monoclinic Co4Fe2NiRu3 [#6] was studied in BLYP, where its magnetic moment per atom equals 1.02 μB/atom.
the orthorhombic AgBiSn2 (001) surface [#63] (4.3-Å-thick slab) was studied in DFT (PBEsol), where its surface energy σ equals 0.55 J m⁻².
Within DFT (PBEsol), the orthorhombic Se2TeY2 (100) surface [#71] (8.4-Å-thick slab) is found to have a surface energy σ of 0.82 J m⁻².
Pd substituting for Ag (Pd_{Ag}) (10-fold site) in rhombohedral Ag2AuSr [#160] (substitution level 1/16) was studied in DFT (r2SCAN), where its substitution energy equals -0.40 eV.
A neutral Al vacancy (9-fold site) in Ca3Al4Sn2 [P31m] (54-atom cell) was studied in DFT (PBEsol), where its density of states within about 0.4 eV of the Fermi energy equals 0.389 states/eV per atom.
Within DFT (PBEsol), Te substituting for Pb (Te_{Pb}) in orthorhombic O2Pb [#62] (substitution level 1/8) is found to have a density of states within about 0.4 eV of the Fermi energy of 0.141 states/eV per atom.
Within DFT (LDA), the orthorhombic AsCaLi (001) surface [#62] (15.7-Å-thick slab) (remark: doubtful: it includes the strain energy of another functional's geometry) is found to have a surface energy σ of 0.92 J m⁻².
Within PBEsol+DMFT, hexagonal MnMoP2 [#194] is found to have a maximum long-time d-shell magnetic moment in the paramagnetic phase of 1.265 μB, a max. instantaneous d moment of 2.222 μB and a quasiparticle mass renormalisation of 2.892.
Within TM, monoclinic NbSeTe2 [#6] (remark: doubtful: it includes the strain energy of another functional's geometry) is found to have an E_f of -0.48 eV atom⁻¹.
A neutral La vacancy (V_{La}) (next to 6 Te) in trigonal La3STe2 [#164] (calculated in a cell of 24 atoms) was studied in vdW-DF-C09, where its density of states within about 0.4 eV of the Fermi energy equals 0.531 states/eV per atom.
Within WC, the monoclinic CuInMg4 (001) surface [#15] (9.9-Å-thick slab) (remark: doubtful: it includes the strain energy of another functional's geometry) is found to have a surface energy σ of 1.00 J m⁻².
Y3PdCu2 [P4/mmm] was studied in mBEEF (remark: doubtful: it includes the strain energy of another functional's geometry), where its E_f equals -0.53 eV atom⁻¹.
the monoclinic GaInTe3 (100) surface [#5] (6.4-Å-thick slab) was studied in MS1, where its conduction band minimum below the vacuum level equals 4.69 eV.
Within DFT (r2SCAN), Cr substituting for Mg (Cr_{Mg}) in NiAs-type MgTe (substitution level 1/24) is found to have a lattice parameter along the a axis of 4.203 Å, a lattice parameter c of 6.852 Å, an avg. dopant–NN distance (6 neighbors) of 2.932 Å and a volumetric strain based on volume per atom of -0.407 %.
Within PET-OMat-S (machine-learned potential), rhombohedral AuBi2Te [#166] is found to have a cell volume per atom of 29.9 Å3/atom.
monoclinic La2Ni2O5 [#15] was studied in r2SCAN+rVV10, where its maximum local spin moment equals 1.591 μB.
The (001) surface of NaCrF6 [Fm-3m] (8.1 Å film) was studied in PBEsol+SOC, where its magnetic moment per atom equals 0.12 μB/atom.
the orthorhombic Nb2Ru5Ta (100) surface [#55] (5.4-Å-thick slab) was studied in r2SCAN+SOC, where its work function equals 4.17 eV.
Within PET-OMat-S (machine-learned potential), P substituting for Se (P_{Se}) (site 2 of 3) in triclinic ordered GaTe0.125Se0.375S0.5 [#1] (substitution level 1/6) (remark: doubtful: it includes the strain energy of another functional's geometry) is found to have a substitution energy of 1.39 eV.
A 2D slab of monoclinic BGaNP [#12] (3 layers thick) was studied in HISS+SOC (remark: doubtful: the k-points may have missed a band edge, or a crossing of bands), where its IP equals 6.21 eV.
Within hybrid DFT (HSE06), a neutral Ti antisite on the Pt site (Ti_{Pt}) in tetragonal PtTi [#123] (calculated in a cell of 32 atoms) is found to have a density of states within about 0.4 eV of the Fermi energy of 0.678 states/eV per atom.
Within DFT (r2SCAN), Sn substituting for Al (Sn_{Al}) (site 2 of 3) in orthorhombic Al3Cu3Ti2 [#47] (substitution level 1/12) is found to have a lattice parameter along the a axis of 3.863 Å, a b-axis length of 3.910 Å, a lattice parameter c of 7.581 Å, an avg. dopant–NN distance (12 neighbors) of 2.788 Å and a volumetric strain based on volume per atom of 1.458 %.
tetragonal Hf2Si [#140] was studied in DFT (r2SCAN), where its calculated VBM–CBM gap equals 0.00 eV.
the orthorhombic La2OSe2 (110) surface [#36] (16.1-Å-thick slab) was studied in optPBE-vdW (remark: doubtful: it includes the strain energy of another functional's geometry), where its surface energy σ equals 1.01 J m⁻².